DFT results

amorphous mixed oxide of indium, gallium and zinc in the atomic proportions 1:3:6, Zn atom (bonded to 3 O; 2.91 Å from the defect) at interstitial H (charge -1; as a hydroxyl; nearest metals Zn at 2.4 Å, Zn at 2.5 Å, Ga at 2.8 Å, Ga at 2.9 Å and Zn at 2.9 Å) | DFT (r2SCAN) (remark: not checked against measurements; a learned potential made the glass; it may ionize in a larger cell; metals trap two of the electrons, and in HSE06 such forms are almost never as stable as charge +1; without the cell's charged background, about 0.2 eV higher per unit of positive charge; with the core hole its sign may differ) | Zn 1s binding energy shift in the initial-state approximation, relative to the Zn mean in the pristine film 0.71 eV | Zn 1s BE shift (initial state only, same atom, defective minus pristine) 0.23 eV
cyclo[C(CH2CH3)(SiH3)CHCHCHCH] adsorbed on Ni/Si-terminated NiSi(010) (axes b < a < c) | r2SCAN+rVV10//rev-vdW-DF2 (remark: the same calculation in rev-vdW-DF2 missed its lab check) | E_ad (negative = bound) -3.23 eV | reaction energy to form it from the gases CH4, SiH4 and H2 4.94 eV
monoclinic Hf0.5Zr0.5O2, space group P21/c, with Si substituted on 6.25% of the cation sublattice, clamped to the polar phase's (001) plane at +3% biaxial strain, in its own lowest orientation, one quasi-random Hf15Zr15Si2O64 cell | DFT (LDA) (remark: not checked against measurements) | shortest pseudocubic lattice parameter 5.051 Å | intermediate-length cell edge in the pseudocubic setting 5.129 Å | longest cell edge in the pseudocubic setting 5.384 Å
(-111)-oriented surface of P21/c monoclinic Hf0.5Zr0.5O2, with water at a chemical potential of -1.0 eV from a free molecule's energy at 0 K, lowest termination found | r2SCAN+rVV10 (remark: this method missed its lab check) | surface energy 1.02 J/m²
amorphous SiO2 with 4.1×10¹⁴ OH/cm², reaction [C4H10O3P]* + Mo(CO)6 → [C4H10O3P]Mo(CO)5* + CO at a full inhibitor layer of butylphosphonic acid (bound by BuPO3H2 + OH* → PC4H10O3* + H2O; 3.4 per nm²), less one molecule per cell,, 1.45 nm² cell, gas at 10 Pa | transition-state theory on HSE06-D3(BJ)//r2SCAN+rVV10 (remark: not checked against measurements; an unconfirmed saddle; one patch of a glass that a learned potential made; the separated products may be too high; the slab has a lower form; with estimated vibrations) | log10 of the net rate per site in s⁻¹ at 150 °C, ignoring competing reactions -5.5 | log10 of the net rate per site in s⁻¹ at 250 °C, ignoring competing reactions -4.5 | log10 of the net rate per site in s⁻¹ at 350 °C, ignoring competing reactions -3.8
amorphous mixed oxide of indium, gallium and zinc in the atomic proportions 1:1:2, O atom (bonded to 1 Ga and 3 Zn; 2.74 Å from the defect) at an O vacancy holding one H (charge +1; as H on metal; the missing O was bonded to 1 In and 2 Zn; nearest metals Zn at 1.8 Å, In at 2.0 Å, Zn at 2.8 Å, Zn at 2.9 Å and Zn at 3.0 Å) | DFT (r2SCAN) (remark: such values missed their lab check; a learned potential made the glass) | ¹⁷O quadrupole coupling constant (C_Q) 2.91 MHz | EFG asymmetry parameter η 0.40
gas-phase reaction ScCp2(SiH3) → ScCp2 + SiH3 | CCSD(T)//PBE0-D3(BJ) (remark: not checked against measurements) | DH_298 (bond dissociation enthalpy) 254.2 kJ mol⁻¹
gaseous PbS2⁺, doublet, cation of: lead disulfide | ωB97X-D3(BJ) | min. Pb-S distance (centre to ligand) 2.186 Å | longest centre–ligand distance r_max(Pb–S) 2.336 Å | ∠S–Pb–S 180 deg
WHOF3 adsorbed on W(110) | RPBE//rev-vdW-DF2 (remark: the same calculation in rev-vdW-DF2 missed its lab check; some starts fell apart, so it may be short-lived) | formation energy relative to W(s), HF(g), H2O(g) and H2(g) -3.08 eV
non-crystalline InGaZnO4, In atom (neighbours O at 2.03, 2.13, 2.18 and 2.20 Å; nearest metal Zn at 3.03 Å; 1.82 Å from the defect) with the most spin in its sphere at an O vacancy (charge +1; the missing O was bonded to 2 In, 1 Ga and 1 Zn; nearest metals In at 1.8 Å, In at 2.1 Å, Ga at 2.1 Å, Zn at 2.7 Å and In at 3.1 Å) | HSE06 on r2SCAN geometries (remark: not checked against measurements; a learned potential made the glass; this method's Ga and In couplings were 30 to 70% too small in two measured radicals; the isotropic part lacks core polarization) | isotropic hyperfine constant A_iso of ¹¹⁵In 2613 MHz | principal hyperfine parameter A_ii of ¹¹⁵In (smallest in magnitude) 2534 MHz | second-strongest principal hyperfine coupling to the indium-115 nucleus 2540 MHz | largest-magnitude principal value of the ¹¹⁵In hyperfine tensor 2765 MHz
polar orthorhombic (Pca21) ZrO2 with Ce on 6.25% of the cation sites, (001) film at +2% biaxial strain, one quasi-random Zr30Ce2O64 cell, single domain, axis 1 the long one and 3 along the polarization as counted from fluorite | DFT (PBEsol) (remark: not checked against measurements) | elastic constant C44 75 GPa | elastic constant C55 61 GPa | elastic constant C66 91 GPa
HBr-induced splitting of Ga(OH)2(H2O)-PH2 (GaP model cluster) at its Ga–P bond under aqueous conditions, 3 further explicit waters, etchant at 1 mol/L, its parts already together, a path on which the metal first binds the new group | r2SCAN-D4/SMD//B3LYP-D4 (remark: this method missed its lab check; includes the metal's uptake of water; the metal may hold too few waters) | free energy of the pre-reaction complex with respect to the isolated reactants at 25 °C -29.3 kJ mol⁻¹ | ΔG‡(TS1) vs. separated reactants (Ga–Br formation, 25 °C) -9.9 kJ mol⁻¹ | ΔG for forming the first intermediate, with the bond unbroken and a new non-water ligand on the metal, from the separate reactants at 25 °C -49.2 kJ mol⁻¹ | ΔG(TS2, 3 H transfers) vs. separated reactants at 25 °C 6.3 kJ mol⁻¹ | ΔG of the second intermediate vs. separated reactants (bond intact, new ligand other than H2O on the metal, 25 °C) -27.7 kJ mol⁻¹ | relative Gibbs energy of the post-reaction complex (25 °C, separated reactants as zero) -43.9 kJ mol⁻¹